First-principles data

Q: What does r2SCAN+rVV10 give for Hg3PCl3 in R-3m?
A: The ΔEf is -0.62 eV/atom.

Q: What does r2SCAN give for InSnO3F in P42/m?
A: The ΔEf is -2.05 eV/atom.

Q: What does r2SCAN give for La6ThO10(O2) in C2/m?
A: The ΔEf is -3.57 eV/atom.

Task: estimate the r2SCAN result for Fe3ZnAlB3 in Cmcm.
Answer: ΔEf -0.24 eV/atom